We ran mBEEF on the In2PAs (110) surface in P4/mmm (thickness t = 13.9 Å) (remark: doubtful: it includes the strain energy of another functional's geometry) and found that its surface energy is 0.3 J/m².

We ran r2SCAN on the HfZrVN3 (010) surface in Imm2 (thickness t = 8.9 Å) and found that its surface energy is 1.6 J/m².

When the Bi2Sb2Te3 (11-20) surface in R-3m (thickness t = 8.7 Å) is calculated with PBEsol, the surface energy is 0.4 J/m².

When the K2N2F (010) surface in C2/m (thickness t = 5.7 Å) is calculated with PBEsol, the surface energy is 0.3 J/m².

We ran r2SCAN on the Rh2PdSi2 (100) surface in P4/mbm (thickness t = 13.8 Å) and found that its surface energy is 2.1 J/m².

We ran HISS on the NiCuZnAl (110) surface in P4mm (thickness t = 4.1 Å) (remark: doubtful: it includes the strain energy of another functional's geometry) and found that its surface energy is 1.5 J/m².

When the (010) surface of Al5PAsSb3 in Imm2 (8.4 Å film) is calculated with PET-MAD-S 1.6 (machine-learned potential), the surface energy is 0.7 J/m².

We ran PET-OMat-S (machine-learned potential) on the SrAuCuGe2 (100) surface in I-4m2 (thickness t = 6.5 Å) and found that its surface energy is 0.8 J/m².

When the BaIr2As2 (101) surface in I4/mmm (thickness t = 15.4 Å) is calculated with optB88-vdW (remark: doubtful: it includes the strain energy of another functional's geometry), the surface energy is 1.1 J/m².

When the (101) surface of CoPt5 in P4/mmm (10.6 Å film) is calculated with SevenNet-0 (machine-learned potential), the surface energy is 1.7 J/m².

We ran PBEsol on the (10-10) surface of BaCu2In in P63/mmc (7.8 Å film) and found that its surface energy is 1.0 J/m².

We ran r2SCAN on the HfTaN2 (10-10) surface in P-3m1 (thickness t = 5.2 Å) and found that its surface energy is 1.7 J/m².

When the (0001) surface of TiZn3 in P63/mmc (10.7 Å film) is calculated with HSE06 (remark: doubtful: it includes the strain energy of another functional's geometry), the surface energy is 1.5 J/m².

When the (11-20) surface of NbCoGe in P63mc (4.0 Å film) is calculated with LDA (remark: doubtful: it includes the strain energy of another functional's geometry), the surface energy is 2.5 J/m².

When the (100) surface of Rh3Ni in I4/mmm (3.7 Å film) is calculated with PET-OMat-S (machine-learned potential), the surface energy is 2.3 J/m².

When the AlP3 (11-20) surface in R-3m (thickness t = 10.6 Å) is calculated with LDA (remark: doubtful: it includes the strain energy of another functional's geometry), the surface energy is 1.0 J/m².

When the Pt4Ni3Ga (100) surface in I4/mmm (thickness t = 7.7 Å) is calculated with PBEsol, the surface energy is 2.3 J/m².

We ran HSE06 on the CrIr5 (110) surface in P4/mmm (thickness t = 3.8 Å) (remark: doubtful: it includes the strain energy of another functional's geometry) and found that its surface energy is 3.3 J/m².

We ran HSE06 on the Zr4AuGe (101) surface in P4/mcc (thickness t = 8.4 Å) (remark: doubtful: it includes the strain energy of another functional's geometry) and found that its surface energy is 1.7 J/m².

When the (101) surface of TaCu5 in P4/mmm (5.2 Å film) is calculated with r2SCAN, the surface energy is 2.1 J/m².

We ran r²SCAN+D3(BJ) on the Au3InSb2 (001) surface in I4/mmm (thickness t = 8.6 Å) and found that its surface energy is 0.5 J/m².

We ran r2SCAN on the TiTa (110) surface in P4/mmm (thickness t = 8.2 Å) and found that its surface energy is 2.1 J/m².

We ran MACE-MPA-0+D3(BJ) (machine-learned potential) on a (010)-oriented surface of gadolinium disilicate (Gd2Si2O7) in P2_1/c (thickness t = 5.5 Å) and found that its surface energy is 1.3 J/m².

When the Co6Cu (001) surface in C2/m (thickness t = 7.3 Å) is calculated with MACE-MPA-0 (machine-learned potential), the surface energy is 2.7 J/m².